Computed values

* Nb3B2 (space group P4/mbm, tetragonal), tungsten on the niobium site (6-fold site), 1-in-18 replacement: AM05 DOS near EF (about ±0.4 eV) 0.305 states/eV per atom
* Ni3RuPt2 (space group C2/m, monoclinic), copper on the nickel site (site 1 of 2), x_Cu = 16.7%: r²SCAN DOS near EF (about ±0.4 eV) 0.894 states/eV per atom, spin polarization around the Fermi energy -39.14 %, total spin moment per cell 7.673 μ_B, largest on-site spin moment 1.145 μ_B
* Si3CGe2 (space group I-4m2, tetragonal): GGA-PBE DOS near EF (about ±0.4 eV) 0.113 states/eV per atom
* IrCo2 (space group Immm), neutral Co vacancy, under +4.5% of biaxial strain in the (010) plane, 24-atom cell: GGA-PBE DOS near EF (about ±0.4 eV) 1.591 states/eV per atom, spin polarization around the Fermi energy -2.21 %, total spin moment per cell 1.98 μ_B, largest on-site spin moment 1.563 μ_B
* CaN2 (calcium diazenide) (space group I4/mmm, tetragonal), phosphorus on the nitrogen site, 1-in-16 replacement: LAK DOS near EF (about ±0.4 eV) 0.444 states/eV per atom
* cubic Laves phase SrPd2, barium on the strontium site, x_Ba = 25%: GGA-PBE DOS near EF (about ±0.4 eV) 0.410 states/eV per atom
* Si2GeC (space group P-4m2, tetragonal): GGA-PBE DOS near EF (about ±0.4 eV) 0.181 states/eV per atom
* IrPtAl2 (space group P4/mmm, tetragonal): PW91 DOS near EF (about ±0.4 eV) 0.243 states/eV per atom